Ba2NiIrO6 [R-3m], (10-11) surface; r²SCAN; surface energy 0.8 J/m²
cubic TmSc3O6 [F-43m, no. 216]; r²SCAN; formation energy -3.7 eV per atom